First-principles data

MoSi2 [I4/mmm], interstitial Mo / r2SCAN (remark: this method missed its lab check on diffusion in compounds; its lowest form is Mo on Si's site plus Si interstitial; a lower path may exist; may not be converged with the cell's size) / Q⊥c (formation plus migration), stoichiometric crystal at 300 °C 10.12 eV / defect formation energy plus migration barrier along the c axis, stoichiometric crystal at 300 °C 11.58 eV